First-principles data

tetragonal CrRhGeO6 (P42nm)
functional: r²SCAN+U
total magnetic moment per atom: 0.11 μB/atom

monoclinic AuAlTe (C2/m), at 600 K
functional: r²SCAN+rVV10
upper cut-off frequency enclosing 50% of the integrated spectral thermal conductivity κ(ω): 30 cm-1
upper cut-off frequency enclosing 90% of the integrated spectral thermal conductivity κ(ω): 72 cm-1

monoclinic SnO(SO4) (C2/c), holes
functional: r²SCAN with spin–orbit coupling
remark: The holes are so heavy that they may hop rather than move in bands, which the calculation assumes
S at carrier concentration 1e+18 cm⁻³ and T = 300 K: 789 μV/K
S at carrier concentration 1e+19 cm⁻³ and T = 300 K: 590 μV/K
S at carrier concentration 1e+20 cm⁻³ and T = 300 K: 392 μV/K
S at carrier concentration 1e+21 cm⁻³ and T = 300 K: 191 μV/K

hexagonal SmPO4
functional: DFT-r2SCAN
remark: without LO-TO splitting
highest Γ-point phonon frequency: 1115 cm-1